Compound, Space group, System, Functional, Principal ¹⁷O hyperfine value (smallest in size) [MHz], Principal ¹⁷O hyperfine value (middle in size) [MHz], Principal ¹⁷O hyperfine value (largest in size) [MHz], Core-polarization part of the isotropic ¹⁷O hyperfine coupling [MHz]
MgO, Fm-3m, "Fe on Mg's site, charge +2, spin 2, about D4h symmetry, nucleus: O with 1 Fe at 1.90 Å and 5 Mg at 2.14 to 2.39 Å, 1.9 Å from the atom with the most spin, mean of 4 alike", HSE06 hybrid DFT, 0.47, -7.47, -8.75, 0.40